Simulation summary

Cs3GdSb2O6 (P-3m1), at 300 K; r2SCAN; phonon thermal conductivity in the a direction inside one 100 nm grain 1.9 W/m-K; κL ∥ b (within one 100 nm grain) 1.9 W/m-K; c-axis κph within one 100 nm crystallite 0.78 W/m-K
AgCuZnSnTe4 (I-4), at 300 K; r2SCAN+rVV10; phonon thermal conductivity in the a direction inside one 100 nm grain 1.9 W/m-K; κL ∥ b (within one 100 nm grain) 1.9 W/m-K; c-axis κph within one 100 nm crystallite 1.4 W/m-K
Bi3InSn2Se8 (C2/m), at 300 K; r2SCAN+rVV10; phonon thermal conductivity in the a direction inside one 100 nm grain 0.69 W/m-K; κL ∥ b (within one 100 nm grain) 1.3 W/m-K; c-axis κph within one 100 nm crystallite 0.53 W/m-K
BaTiTeO6 (P312), at 600 K; r2SCAN; phonon thermal conductivity in the a direction inside one 100 nm grain 2.6 W/m-K; κL ∥ b (within one 100 nm grain) 2.6 W/m-K; c-axis κph within one 100 nm crystallite 1.4 W/m-K
CuBSeS (I212121), at 300 K; r2SCAN; phonon thermal conductivity in the a direction inside one 100 nm grain 3.0 W/m-K; κL ∥ b (within one 100 nm grain) 3.3 W/m-K; c-axis κph within one 100 nm crystallite 3.2 W/m-K
Ag2MnSnS4 (I-42m), at 300 K; r2SCAN; phonon thermal conductivity in the a direction inside one 100 nm grain 0.95 W/m-K; κL ∥ b (within one 100 nm grain) 0.95 W/m-K; c-axis κph within one 100 nm crystallite 0.51 W/m-K
K3AuSe2 (R-3c), at 300 K; r2SCAN+rVV10; phonon thermal conductivity in the a direction inside one 100 nm grain 0.79 W/m-K; κL ∥ b (within one 100 nm grain) 0.79 W/m-K; c-axis κph within one 100 nm crystallite 1.2 W/m-K
CrV(PO4)2F2 (P-1), at 600 K; r2SCAN+U; phonon thermal conductivity in the a direction inside one 100 nm grain 4.5 W/m-K; κL ∥ b (within one 100 nm grain) 3.2 W/m-K; c-axis κph within one 100 nm crystallite 4.6 W/m-K
Ho2Zn(SO4)2(TeO3)2 (P-1), at 300 K; r2SCAN; phonon thermal conductivity in the a direction inside one 100 nm grain 1.6 W/m-K; κL ∥ b (within one 100 nm grain) 1.2 W/m-K; c-axis κph within one 100 nm crystallite 1.2 W/m-K
MnCrSb2O8 (Cmmm), at 600 K; r2SCAN+U; phonon thermal conductivity in the a direction inside one 100 nm grain 8.2 W/m-K; κL ∥ b (within one 100 nm grain) 5.3 W/m-K; c-axis κph within one 100 nm crystallite 13 W/m-K
O3-NaCrO2 (R-3m), at 300 K; r2SCAN+U; phonon thermal conductivity in the a direction inside one 100 nm grain 23 W/m-K; κL ∥ b (within one 100 nm grain) 23 W/m-K; c-axis κph within one 100 nm crystallite 6.7 W/m-K
spinel CdMn2O4, at 600 K; r2SCAN+U; phonon thermal conductivity in the a direction inside one 100 nm grain 4.7 W/m-K; κL ∥ b (within one 100 nm grain) 4.7 W/m-K; c-axis κph within one 100 nm crystallite 2.0 W/m-K